Calculated properties

Within hybrid DFT (HSE06), the N-Zr pair (N_O–Zr_Hf) in monoclinic HfO2 (charge +2, spin 1/2, on the O site with 3 Hf at a mean 2.08 Å, about C1 symmetry, nucleus: O with 3 Hf at 2.05 to 2.11 Å, 2.69 Å from the atom with the most spin) is found to have an isotropic hyperfine interaction with the oxygen-17 nucleus of -9.07 MHz, a ¹⁷O anisotropic HFCC A_aniso (A∥ = A_iso + 2A_aniso) of -4.95 MHz, an oxygen-17 quadrupole coupling constant (QCC) of -0.94 MHz, an EFG asymmetry (V_xx − V_yy)/V_zz of 0.40, a net unpaired spin inside the atomic Voronoi polyhedron of 0.028 electrons and a N_s↑ − N_s↓ in the atom's PAW sphere of 0.001 electrons.